Compound, Space group, Case, experiment, Method, Remark, Result
CuS6Y3, No. 2, -, -, B3LYP, -, calculated bandgap 1.04 eV
As5GaY4, No. 44, -, -, HISS+SOC, -, V/N 31.3 A^3/atom
InNbZr, No. 107, -, -, DFT (PBEsol), without LO-TO splitting, ω_max(Γ) 185 1/cm
CsSe2Y, No. 164, -, -, r2SCAN meta-GGA, -, effective mass of electrons 0.51 mₑ
AsCaCu2Si, No. 107, -, -, PET-OMat-S (machine-learned potential), -, V/N 17.0 A^3/atom
AsSb2Sc4Te, No. 65, -, -, HISS, -, lowest Γ-point phonon frequency excluding acoustic modes (imaginary reported as negative) 76.11 1/cm
AuCaPt2Y2, No. 107, -, -, MS-B86bl, -, enthalpy of formation -1.00 eV atom⁻¹
AgAsCs2, No. 63, +1.5% biaxial strain in the (001) plane, -, HISS+SOC, -, calculated minimum direct energy gap 1.817 eV
HfGaS, P4/nmm, -, -, r²SCAN-L, -, DOS within ~0.2 eV of EF 0.365 states/eV per atom
In3NPAs, Imm2, -, -, PET-OMAD-S (machine-learned potential), -, bulk elastic modulus 76 GPa
As3Ga7P4, No. 160, -, -, WC, -, calculated minimum direct energy gap 1.069 eV
Ba2GeZn, No. 160, -, -, PET-OMat-S (machine-learned potential), -, enthalpy of formation -0.37 eV atom⁻¹
BeSe3Zn2, No. 44, -, -, r2SCAN meta-GGA, -, V/N 20.8 A^3/atom
orthorhombic Cu2S4SiZn, -, "+2.25% uniaxial strain along [001], other dimensions held", "unstrained Cu2S4SiZn (orthorhombic, wurtzite-derived, Pmn21): band gap = 3.04 eV", RS-DDH, -, calculated bandgap 2.57 eV
ordered TiRh2Si0.5Ge0.5, No. 65, -0.75% biaxial strain in the (001) plane, -, PET-OMat-S (machine-learned potential), -, V/N 14.0 A^3/atom
ordered TiPtGe0.5Si0.5, No. 115, -1.2% biaxial strain in the (001) plane, -, mTASK, -, calculated bandgap 1.36 eV